{"formula": "strontium lead oxide Sr₃PbO₄", "sg": "Amm2", "case": "(100) in-plane biaxial strain of +3%", "xc": "HISS", "calculated smallest direct gap [eV]": 3.152}
{"formula": "NbCo₄Al intermetallic", "sg": "F4̄3m", "case": "+0.75% [001] uniaxial strain", "xc": "MACE-MPA-0 (machine-learned potential)", "remark": "without LO-TO splitting", "highest phonon wavenumber at q = 0 (without LO–TO splitting) [cm-1]": 338}
{"formula": "beryllium cadmium zinc telluride BeCd₂ZnTe₄", "sg": "I4̄", "xc": "PET-MAD-S 1.6 (machine-learned potential)", "remark": "without LO-TO splitting", "highest phonon wavenumber at q = 0 (without LO–TO splitting) [cm-1]": 409}
{"formula": "SnGe3Si6", "sg": "Imm2", "case": "-3% biaxial strain in the (100) plane", "xc": "BEEF-vdW", "ΔE vs. the undeformed cell [meV/atom]": 22.03, "direction-averaged in-plane stress σ_ip (positive for tension) [GPa]": -4.983}
{"formula": "TiSi4C5", "sg": "P3m1", "xc": "HSE06", "calculated smallest direct gap [eV]": 1.949}
{"formula": "BaZrSi₂O₇", "sg": "C2", "xc": "PBEsol", "incompressibility [GPa]": 129}
{"formula": "Y₂Pt₃Zn intermetallic", "sg": "R3̄m", "xc": "PBEsol", "remark": "without LO-TO splitting", "highest phonon wavenumber at q = 0 (without LO–TO splitting) [cm-1]": 256}
{"formula": "MgGeP2", "sg": "I-42d", "case": "+2% biaxial strain in the (100) plane", "xc": "r2SCAN", "ΔE vs. the undeformed cell [meV/atom]": 5.536, "direction-averaged in-plane stress σ_ip (positive for tension) [GPa]": 1.970}
{"formula": "RbK2ReO4", "sg": "I-4", "case": "at 15 GPa", "xc": "PBEsol", "min. optical phonon freq. at Γ (imag. as negative) [cm-1]": 100.5, "mean clamped-ion dielectric constant": 3.733, "mean long-wavelength refractive index": 1.932, "refractive index difference n_e − n_o": -0.149}
{"formula": "BaSrPBr", "sg": "R3m", "xc": "DSH", "calculated bandgap [eV]": 2.81}
{"formula": "Ti2MoAl", "sg": "Fm-3m", "xc": "MVS", "density of states within about 0.2 eV of the Fermi energy [states/eV per atom]": 0.654, "avg. Fermi velocity v_F [10⁵ m/s]": 3.430}
{"formula": "Zn₅S₄Te", "sg": "R3m", "xc": "PET-MAD-S 1.6 (machine-learned potential)", "isotropic shear modulus μ (Hill approximation) [GPa]": 31.82, "Hill Young's modulus E_H [GPa]": 82.49, "elastic constant C11 [GPa]": 111.7, "elastic constant C12 [GPa]": 49.72, "elastic constant C13 [GPa]": 38.55, "elastic constant C33 [GPa]": 130.8}